First-principles data

Compound & Space group & Theory & Computed band gap E$_{g}$ [eV] \\
\hline
Ra2TiReO6 & Cmm2 & r²SCAN+U & 0.94 \\
LiAuF$_{4}$ & P2$_{1}$/c & r2SCAN & 2.90 \\